Simulation summary

[PET-OMat-S (machine-learned potential)] Ga₃SiCP₂N (Pm): K0 = 114 GPa
[MACE-MPA-0 (machine-learned potential)] gallium tantalate (I4₁md): K0 = 193 GPa
[PBEsol] K2SnBr4 (C2/m): K0 = 14 GPa
[PBEsol] CoCu₃Al₅ intermetallic (I4̄m2): K0 = 110 GPa
[MACE-MPA-0 (machine-learned potential)] Ta5Ru3 (P4/mmm) (remark: doubtful: the cell is unstable against strain in DFT): K0 = 260 GPa
[PBEsol] Fe₈Ni intermetallic (I4/mmm): K0 = 186 GPa
[EAM (force field)] Ta4W5 (I4/mmm): K0 = 251 GPa
[PBEsol] ZnHgBe₂SeTe₃ (Pmm2): K0 = 56 GPa
[EAM (force field)] Ag₃Cu intermetallic (R3̄m): K0 = 115 GPa
[r2SCAN] silver copper aluminum selenide (AgCuAl₂Se₄) (Amm2): K0 = 65 GPa
[rVV10] LuH₂Br (R3̄m): K0 = 43 GPa
[PBEsol] V₄Fe₅Ga intermetallic (P4/mmm): K0 = 235 GPa